According to the RPA on the volume (on r²SCAN's orbitals), Li2NbO3 [Immm] has a RPA equilibrium volume of 9.17 Å3/atom.